Calculated properties

single Ti atom on freestanding 1T-PtS2 monolayer with two S vacancies at nearest sites on opposite faces (at its energetically most favourable site) was studied in r2SCAN+rVV10 (remark: the spin state depends on the k-mesh; a lower state that displaces an atom of the sheet isn't counted), where its Hirshfeld moment on Ti equals 0.15 μB and its net spin moment equals 0.0 μB.

Within HSE06 on r2SCAN geometries, an O atom (bonded to 1 In and 2 Ga; 2.71 Å from the defect) at an O vacancy (charge 0; the missing O was bonded to 3 In and 1 Ga; nearest metals Ga at 1.6 Å, In at 2.1 Å, In at 2.6 Å, In at 2.6 Å and Ga at 3.6 Å) in a-InGaO (In:Ga = 1:1) (remark: such values missed their lab check; a learned potential made the glass) is found to have a C_Q (e²qQ/h) of ¹⁷O of 5.10 MHz.

Within rev-vdW-DF2, AlCpI2 adsorbed on Al-terminated Ni2Al3(10-11) (remark: an adsorbate's ring lies on the surface, and has nearly left its metal; some starts fell apart, so it may be short-lived) is found to have a shortest Al_ads–Al_surf distance of 2.51 Å, a d(C_ads–Al_surf), shortest of 2.13 Å, a d(I_ads–Al_surf), shortest of 2.85 Å, a length of the longest C-C bond within the adsorbed species of 1.57 Å, an internal Al-C bond length of the adsorbate of 1.98 Å and an internal Al-I bond length of the adsorbate of 2.71 Å.

an antiparallel bilayer of CdI2-structured ZnBr2 atop GaSe in the AbbA BaC stacking order (anion positions in capital letters, lowest plane first, strained to remove the lattice mismatch) was studied in HSE06-D3(BJ) on r2SCAN+rVV10 geometries (remark: not checked against measurements), where its Δφ (electrostatic potential in vacuum, above minus below) equals 66.2 mV.

The band of the Hf-O stretch of O bonded to two Al and Hf (mixed with the Al-O stretch of O bonded to two Al and Hf; one mode per cell) at the reacting site before the step O-HfCl3* + H2O → O-HfCl2(OH)* + HCl (earlier: HfCl4 binds at O-H and loses Cl as HCl) on hydroxylated α-Al2O3(0001), with 15.3 bridging OH per nm² (1.4 nm² cell) was studied in GGA-PBEsol (remark: not checked against measurements; rough, from few k-points), where its I_IR per cell (in-plane, x + y) equals 250 km/mol.

Within LAK on r2SCAN geometries, an O atom (bonded to 1 In and 4 Zn; 3.13 Å from the defect) at an O vacancy (charge +2; the missing O was bonded to 2 In and 1 Zn; nearest metals Zn at 2.4 Å, Zn at 2.6 Å, In at 2.7 Å, In at 3.0 Å and In at 3.1 Å) in a-InGaZnO (In:Ga:Zn = 2:1:3) (remark: such values missed their lab check; a learned potential made the glass) is found to have a C_Q (e²qQ/h) of ¹⁷O of -1.82 MHz.

Within r²SCAN, an O atom (bonded to 2 In and 1 Ga; 3.60 Å from the defect) at interstitial H (charge -1; as a hydroxyl; nearest metals In at 2.4 Å, Ga at 2.5 Å, Ga at 2.7 Å, In at 2.8 Å and In at 2.8 Å) in a-InGaZnO (In:Ga:Zn = 1:4:1) (remark: not checked against measurements; a learned potential made the glass; metals trap two of the electrons, and in HSE06 such forms are almost never as stable as charge +1; includes a lasting rearrangement of the glass; without the cell's charged background, about 0.2 eV higher per unit of positive charge; with the core hole its sign may differ) is found to have an initial-state chemical shift of the O 1s binding energy from its mean in the defect-free film of 0.32 eV and an O 1s BE shift (initial state only, same atom, defective minus pristine) of -0.08 eV.

Within LAK on r2SCAN geometries, an O atom (bonded to 4 In; to 3 In without the defect; 2.74 Å from the defect) at interstitial H (charge -1; as H on metal; nearest metals In at 1.9 Å, In at 2.0 Å, In at 2.9 Å, In at 3.1 Å and In at 3.3 Å) in a-InZnO (In:Zn = 5:1) (remark: such values missed their lab check; a learned potential made the glass; usually not the lowest form at this charge; includes a lasting rearrangement of the glass) is found to have a C_Q (e²qQ/h) of ¹⁷O of -2.44 MHz.

Within rev-vdW-DF2, the CsCl-type RuSi(110) slab with one Sc-for-Si substitution 4.2 Å below its Ru/Si-terminated surface (remark: this method missed its lab check on pure metals) is found to have an E_sub (Sc replacing Si, solid Sc and Si as references) of -0.86 eV.

Co transport along the (11-22)/[1-100] symmetric tilt grain boundary in hexagonal close-packed Ru was studied in RPBE (remark: the same calculation in r2SCAN missed its lab check), where its migration energy of the Co–vacancy pair on Ru sites along [1-100] equals 1.82 eV, its migration energy of the Co–vacancy pair on Ru sites along [11-2-3] equals 1.19 eV, its Co interstitial(cy) migration barrier along [1-100] equals 2.62 eV and its Co interstitial(cy) migration barrier along [11-2-3] equals 2.35 eV.

Within r2SCAN+rVV10, an isolated slab with 6 metal-atom layers built from bulk P42/nmc ZrO2 in the (101) orientation (indexed on a 3.6 × 3.6 × 5.2 Å cell, with 2 H2O taken up on each face, doped with 2 Gd for Zr and 1 O vacancy per 45 Å² cell, dopants in the second cation layer) (remark: not checked against measurements; includes a lasting rearrangement of the host) is found to have an average effective coordination number (ECN) of gadolinium atoms of 7.6, an average Gd–ligand distance in the first coordination shell of 2.356 Å, an avg. Gd partial charge (Bader) of 2.13 e, a shortest interatomic distance d(Gd–Gd) of 3.57 Å, a minimum distance between Gd and the oxygen vacancy of 4.04 Å and a mean per-bond change in bond vector at large distances from the dopants of 0.03 Å.

Within RPBE//rev-vdW-DF2, the reaction NiCp(NO)(g) + 5 H2O(g) → Ni(s) + 5 CO(g) + 15/2 H2(g) + NO(g) (remark: this method missed its lab check, putting depositions too far uphill) is found to have a ΔE_elec of reaction of 8.09 eV, a reaction free energy at 200 °C with each gas at 1 bar of 1.67 eV, a reaction free energy at 300 °C with each gas at 1 bar of 0.68 eV and a reaction free energy at 400 °C with each gas at 1 bar of -0.33 eV.

Within optB86b-vdW, a bilayer of GaSe-type GaInSe2 (Se-In-Ga-Se from the bottom) on SnSe2 midway between AbC AbbA and AbC BccB stacking (anion positions in capital letters, lowest plane first, strained to remove the lattice mismatch) (remark: not checked against measurements; sensitive to the choice of valence shells) is found to have an energy relative to AbC AbbA stacking of 21.77 meV per unit cell and an interlayer spacing d (between the facing atomic planes) of 3.166 Å.

Within r2SCAN+rVV10, the reaction H2 → H* + H* (dissociative adsorption) on clean (111) surface of Pd (slab model with a 1.05 nm² lateral cell) (remark: this method missed its lab check on barriers; r2SCAN+rVV10's magnetism here may be an artefact) is found to have an activation energy with respect to the adsorbed reactant of 0.04 eV, an E_TS − E(separated reactants) of -0.32 eV, an energy barrier of the reverse step of 0.89 eV and a maximum uphill energy along the reaction pathway, from any state to any later one of 0.04 eV.

Within r²SCAN, interstitial Cl diffusion in ZrB2 (No. 191) (at the highest-energy saddle point for 3D diffusion, Cl coordinated by 2 B) is found to have a minimum Cl-B distance of 1.67 Å, a distance between the Cl atom and the closest B site of the perfect lattice of 1.07 Å and a Cl hop length of 1.13 Å.

Within ωB97M-V/SMD//B3LYP-D4, the intermediate of water-driven cleavage of the Ge-Si linkage of the SiGe cluster model Ge(OH)F2-SiH3 in the aqueous phase (3 further explicit waters, in pure water, associative path; at this point: adduct) is found to have a Ge-Si WBO (bond to leaving group) of 0.91, a net atomic charge of the germanium centre from intrinsic atomic orbitals of 1.38 e and an IAO atomic charge on the departing Si atom of 0.42 e.

Within r2SCAN+rVV10//rev-vdW-DF2, the reaction C2H2* → CHC* + H* on Rh(100) (remark: the same calculation in rev-vdW-DF2 missed its lab check) is found to have an activation energy from the adsorbed reactant of 0.75 eV and an E_TS − E(gas-phase reactant) of -2.91 eV.

Within rev-vdW-DF2, O on B's site beside O on N's site in free-standing monolayer h-BN (remark: the same atoms are lower as another defect; depends on the cell's size; not checked against measurements) is found to have a formation energy when neutral (from O2 gas, α-B and N2 gas) of 2.95 eV.

Within HSE, Ga-site Zn adjacent to Ga-site Fe (Zn_Ga–Fe_Ga) in wurtzite GaN (No. 186) (most stable geometry for each charge state) (remark: not checked against measurements) is found to have a defect relaxation volume in charge state -1 at E_F = E_VBM of 2.9 Å³, a relaxation volume at charge -1, Fermi level at the bottom of the conduction band of -3.2 Å³, a gradient of formation energy against tensile biaxial strain, (001) plane, charge -1, p-type limit (E_F at VBM) of -40 meV/% and a dE^f/dε under [100] uniaxial tension, charge state -1, E_F = E_V of -14 meV/%.

Within dielectric-dependent range-separated hybrid r2SCAN, Ni substituting for P in free-standing puckered monolayer black phosphorus (remark: such values missed their lab check) is found to have a trap level E_t − E_v (0/-) of 1.31 eV, a trap depth E_c − E_t (0/-) of 0.84 eV and a defect level ε(0/-1) with respect to the vacuum level of -4.45 eV.

An O atom (bonded to 1 Ga and 3 Zn; to 1 Ga and 2 Zn without the defect; 3.26 Å from the defect) at an O vacancy holding two H (charge +2; as one H on metal and a hydroxyl; the missing O was bonded to 4 Zn; nearest metals Zn at 1.8 Å, Zn at 2.1 Å, Zn at 2.7 Å, Zn at 2.9 Å and Ga at 3.5 Å) in a-InGaZnO (In:Ga:Zn = 1:3:6) was studied in r²SCAN (remark: such values missed their lab check; a learned potential made the glass), where its C_Q (e²qQ/h) of ¹⁷O equals 2.67 MHz and its quadrupolar asymmetry parameter η_Q equals 0.86.

The N self-interstitial adjacent to Al-site Y (N_i–Y_Al) in wurtzite AlN (charge -3, atom: N with 5 Al at 2.00 to 2.02 Å, 1 Y at 2.13 Å and 3 N at 2.28 to 2.39 Å, part of the defect) was studied in r2SCAN ΔSCF (remark: such values missed their lab check), where its N 1s core-electron binding energy shift (ΔCEBE) relative to the pristine lattice equals -3.52 eV, its initial-state component of the nitrogen 1s XPS chemical shift, referenced to the defect-free host equals -3.17 eV and its final-state term of the N 1s CLS (referenced to the defect-free bulk) equals -0.35 eV.

rock salt AlN with Ga on 12.5% of the cation sites and La on 12.5% of the cation sites (stress-free, one quasi-random Al36Ga6La6N48 cell) was studied in GGA-PBEsol (remark: not checked against measurements), where its a lattice parameter equals 4.320 Å.

Within harmonic transition-state theory on optB88-vdW//rev-vdW-DF2, the reaction Si3H8* → SiH3SiHSiH3* + H* on Ni/Si-terminated NiSi(111) precovered with 0.6 iPr-dad per nm² (1.54 nm² cell, iPr-dad: 1,4-diisopropyl-1,4-diazabutadiene) (remark: the same calculation in rev-vdW-DF2 missed its lab check on clean surfaces' barriers; getting through the layer probably has a higher barrier; no saddle, as the path falls straight to the products) is found to have a 300 °C reverse rate constant per site at unit coverages, log10(k/s⁻¹) of 0.7 and a log10 of the unblocked reaction probability per gas-surface encounter at 300 °C (no blocking by the layer) of 0.0.

Within r2SCAN on r2SCAN+rVV10 geometries, the reaction Zr-O + H2S → Zr-SH + H-O of one molecule with one Zr-O bond in ZrO2 with an amorphous structure (arithmetic mean across 3 typical bonds) (remark: the same calculation in r2SCAN+rVV10 missed its lab check on reaction energies; a learned potential made the glass; the search is unsure in glasses with a metal; many such bonds gave no path; at some sites the attacked bond doesn't fully break) is found to have a net reaction energy E_rxn (reference: molecule in vacuum and empty glass matrix, negative values favorable) of 1.77 eV.

Within r2SCAN+rVV10 with HSE06 band edges, F on Se's site in orthorhombic Sb2Se3 (Pnma) (on the 4c site with 3 Sb neighbours at a mean 2.87 Å) (remark: this method missed its lab check) is found to have a trap level E_t − E_v (+/-) of 1.05 eV and a trap depth E_c − E_t (+/-) of 0.36 eV.

Within transition-state theory on PBEsol with r2SCAN+rVV10's prefactor, Al/Mg(0001) (single adatom, B step, triangular microfacet) (remark: the same calculation in r2SCAN+rVV10 missed its lab check on barriers; the adatom is metastable, as it's lower once it enters or rearranges the surface; only a scale, as the barrier is under 3 kT) is found to have a single-path rate of terrace migration by hopping at 25 °C of 9.1e+11 s⁻¹, a single-path rate of terrace migration by hopping at 100 °C of 1.1e+12 s⁻¹, a single-path rate of terrace migration by hopping at 250 °C of 1.3e+12 s⁻¹ and a single-path rate of terrace migration by hopping at 400 °C of 1.4e+12 s⁻¹.

Within r2SCAN+rVV10, the band of the O-H stretch of weakly hydrogen-bonded OH bonded to Si (the higher in wavenumber of 2 such; 2 modes per cell) at the reacting site before the step O-H* + SiMe2(NMe2)2 → O-SiMe(NMe2)2* + CH4 on α-cristobalite SiO2(101) with 4.9 single silanols per nm² (1.6 nm² cell) (remark: not checked against measurements) is found to have a surface-normal component of the infrared intensity per cell of 8.4 km/mol.

defect complex of N_O and H near the interface of amorphous Al2O3 on amorphous InGaZnO4 (0.2 Å into the a-InGaZnO4 from interface 1) was studied in r²SCAN (remark: one site in one model; shallow levels aren't counted; the passivant doesn't stay bonded at the defect; includes a wider rearrangement of the stack; a more oxidized form may be more stable; its depth differs with its charge), where its energetically favored charge state with the Fermi level at the top of the valence band of amorphous InGaZnO4 equals 6 e and its most stable charge state when E_F lies at the CBM of a-InGaZnO4 equals 0.00 e.

The band of the symmetric Mo-C stretch of CH3 bonded to three Mo (one mode per cell) at the reacting site after the step OMe* → O* + CH3* (earlier: OMe is adsorbed alone) on bare molybdenum (110) substrate (computational cell 1.1 nm² in area) was studied in rev-vdW-DF2 (remark: the product may have lower forms), where its mean bond distance of the stretching bonds equals 2.357 Å.

Ga on Zn's site next to a vacancy of Zn in wurtzite ZnO (P63mc) (in its lowest form at each charge) was studied in DD-r2SCAN (remark: not checked against measurements), where its lowest principal elastic dipole moment at charge -1 and E_F = E_v (positive sign: defect expands the lattice) equals -0.9 eV, its P_2 (principal elastic dipole components ordered P_1 ≤ P_2 ≤ P_3, positive = expansive), q = -1, E_F = E_VBM equals 0.3 eV and its maximum eigenvalue of the elastic dipole tensor P_ij for q = -1 and E_F = E_VBM (positive = expansive) equals 0.5 eV.

the reaction of Ti(OH)3Br with H2O to form Ti(OH)4 and HBr in the gas phase was studied in ωB97M-V//ωB97X-D3(BJ) (remark: this method missed its lab check on activation energies; the saddle lies below the separated products), where its activation enthalpy ΔH‡ at 298 K for the singlet pathway from isolated reactants equals 14.2 kJ mol⁻¹.